Computed values

Q: What does r2SCAN meta-GGA give for triclinic Cu9(PO4)8 in P-1, No. 2?
A: The heat of formation is -1.58 eV atom⁻¹.

Task: estimate the r2SCAN meta-GGA result for tetragonal SrZrN2 in I41/amd, No. 141.
Answer: heat of formation -1.35 eV atom⁻¹

Q: What does r2SCAN+rVV10 give for La2As in I4/mmm?
A: The heat of formation is -1.19 eV atom⁻¹.

Q: What does r2SCAN+U give for rhombohedral KNa2UBr6 in R3, No. 146?
A: The heat of formation is -1.83 eV atom⁻¹.

Task: estimate the r2SCAN meta-GGA result for YAu2In3 in Pmc21.
Answer: heat of formation -0.53 eV atom⁻¹

Q: What does r2SCAN meta-GGA give for monoclinic Sr2CeCu2Se5 in C2/m, No. 12?
A: The heat of formation is -1.59 eV atom⁻¹.

Q: What does r2SCAN+U give for monoclinic ZnNiAlO4 in C2/c, No. 15?
A: The heat of formation is -2.10 eV atom⁻¹.

Task: estimate the r2SCAN meta-GGA result for FePdPtCu in I-4m2.
Answer: heat of formation -0.26 eV atom⁻¹

Task: estimate the r2SCAN+rVV10 result for tetragonal NaBaIF2 in P4mm, No. 99.
Answer: heat of formation -3.07 eV atom⁻¹

Q: What does r2SCAN meta-GGA give for B19 TiPd in Pmma?
A: The heat of formation is -0.55 eV atom⁻¹.

Task: estimate the r2SCAN meta-GGA result for monoclinic HfTi2Co4As4 in Pm, No. 6.
Answer: heat of formation -0.62 eV atom⁻¹

Q: What does r2SCAN meta-GGA give for Y3Mg2Au3Sn in Amm2?
A: The heat of formation is -0.82 eV atom⁻¹.

Task: estimate the r2SCAN meta-GGA result for K2Bi2Al2O7 in P-3m1.
Answer: heat of formation -2.21 eV atom⁻¹

Task: estimate the r2SCAN+rVV10 result for triclinic C14H12O2S2 in P-1, No. 2.
Answer: heat of formation -0.07 eV atom⁻¹

Task: estimate the r2SCAN+U+rVV10 result for monoclinic SnVF2 in C2/m, No. 12.
Answer: heat of formation -1.98 eV atom⁻¹

Task: estimate the r2SCAN meta-GGA result for tetragonal Nb2RuPdSn2 in I-42d, No. 122.
Answer: heat of formation -0.37 eV atom⁻¹

Task: estimate the r2SCAN meta-GGA result for Zr8C5 in R-3m.
Answer: heat of formation -0.83 eV atom⁻¹

Task: estimate the r2SCAN+rVV10 result for orthorhombic RbHgNpTe3 in Cmcm, No. 63.
Answer: heat of formation -1.03 eV atom⁻¹

Task: estimate the r2SCAN meta-GGA result for hexagonal Mn4GeSiC2 in P-6m2, No. 187.
Answer: heat of formation -0.10 eV atom⁻¹

Q: What does r2SCAN+rVV10 give for monoclinic K3U2PuS6 in C2/m, No. 12?
A: The heat of formation is -1.85 eV atom⁻¹.

Task: estimate the r2SCAN meta-GGA result for Ba2CrH7 in C2/c.
Answer: heat of formation -0.49 eV atom⁻¹

Q: What does r2SCAN+U give for triclinic Cu3Mo2O8(OH)2 in P-1, No. 2?
A: The heat of formation is -1.40 eV atom⁻¹.

Task: estimate the r2SCAN meta-GGA result for orthorhombic HfPd2 in Cmcm, No. 63.
Answer: heat of formation -0.81 eV atom⁻¹

Task: estimate the r2SCAN meta-GGA result for monoclinic IrPdZn4 in C2/m, No. 12.
Answer: heat of formation -0.32 eV atom⁻¹